Computed values

formula  space group  system  method  remark  result
Al2O3  -  Al PKA, corundum, CN = 6 (O), 190 atoms, 0 K, one run with E_PKA = 17.2 eV, direction [0.05 0.95 -1 -0.04], 38° off a PKA-to-ligand vector, impact parameter b = 0.8 Å to O 4.3 Å ahead  r2SCAN molecular dynamics  -  time of the highest potential energy 49.7 fs; distance of the struck atom from its site (at the highest potential energy) 2.27 Å; closest Al-Al approach in the cell 2.14 Å; closest Al-O approach in the cell 1.42 Å; closest O-O approach in the cell 2.08 Å
C  Fd-3m  C PKA, 184-atom simulation box at 0 K, one trajectory at recoil energy 27.1 eV, 4 bonded C neighbours, knock-on along [-0.04 -0.73 1] at 35° to the direction towards one of them, C atom 2.5 Å forward along the recoil axis and 0.4 Å off it  r2SCAN molecular dynamics  -  time of the highest potential energy 17.6 fs; distance of the struck atom from its site (at the highest potential energy) 1.67 Å; closest C-C approach in the cell 1.10 Å
SiC  P63mc  C PKA, 4H polytype, on one of the polytype's inequivalent sites, bonded to 4 Si, 192-atom cell at 0 K, kicked about 3° off [11-20], 36° from pointing at a bonded neighbour, on a line that passes 0.2 Å from the C atom 3.1 Å ahead, one trajectory after a recoil of 20.6 eV  r2SCAN molecular dynamics  -  time of the highest potential energy 59.2 fs; distance of the struck atom from its site (at the highest potential energy) 2.94 Å; closest C-C approach in the cell 1.24 Å; closest C-Si approach in the cell 1.37 Å; closest Si-Si approach in the cell 2.32 Å
SiO2  -  recoiling O atom, α-quartz structure, bonded to 2 Si, 180-atom cell at 0 K, kicked along [0.1 0.09 -0.19 1], 54° from pointing at a bonded neighbour, on a line that passes 1.3 Å from the Si atom 1.0 Å ahead, one trajectory after a recoil of 15.7 eV  r2SCAN molecular dynamics  -  time of the highest potential energy 44.4 fs; distance of the struck atom from its site (at the highest potential energy) 2.58 Å; closest O-O approach in the cell 1.37 Å; closest O-Si approach in the cell 1.39 Å; closest Si-Si approach in the cell 2.26 Å
HfO2  -  O PKA, monoclinic baddeleyite structure, axes a < b < c, β = 99°, bonded to 4 Hf, 192-atom cell at 0 K, kicked about 3° off the line of one of its bonds, towards that neighbour, 3° from pointing at a bonded neighbour, 53° from the c axis, on a line that passes 0.1 Å from the Hf atom 2.1 Å ahead, one trajectory after a recoil of 35.7 eV  r2SCAN molecular dynamics  the pseudopotentials are a few % off in the closest collision  time of the highest potential energy 6.3 fs; distance of the struck atom from its site (at the highest potential energy) 0.98 Å; closest Hf-Hf approach in the cell 2.66 Å; closest Hf-O approach in the cell 1.18 Å; closest O-O approach in the cell 1.56 Å
SiGe  F-43m  recoiling Ge atom, bonded to 4 Si, 144-atom cell at 0 K, kicked about 3° off [-1-1-1], 3° from pointing at a bonded neighbour, on a line that passes 0.1 Å from the Si atom 2.4 Å ahead, one trajectory after a recoil of 11.9 eV  r2SCAN molecular dynamics  -  time of the highest potential energy 119.3 fs; distance of the struck atom from its site (at the highest potential energy) 1.57 Å; closest Ge-Ge approach in the cell 2.39 Å; closest Ge-Si approach in the cell 1.82 Å; closest Si-Si approach in the cell 2.41 Å